Crystal; Space group; Case; Method; Result
molybdenum nitride trichloride; P-1, #2; two-dimensional structure, 1 monolayer; r2SCAN meta-GGA; theoretical smallest direct gap 1.994 eV
Ra2Sn (111) surface; Fm-3m, #225; 19.6 Å thin film; r2SCAN+SOC; theoretical band gap 0.16 eV
Ti3MoPt; Cmcm, #63; -; DFT (PBEsol); "density of states within about 0.2 eV of the Fermi level 0.700 states/eV per atom; shear modulus (Hill average) 89.94 GPa; Young's modulus (Hill average) 232.4 GPa; Poisson's ratio (Hill average) 0.292; longitudinal speed of sound in a polycrystal 5.675 km/s; transverse speed of sound in a polycrystal 3.077 km/s"
ZrRu2Si2; -; (100)-oriented slab, ~8 Å thick, indexed on the ordered crystal's axes; DFT (PBEsol); density of states within about 0.2 eV of the Fermi level 0.631 states/eV per atom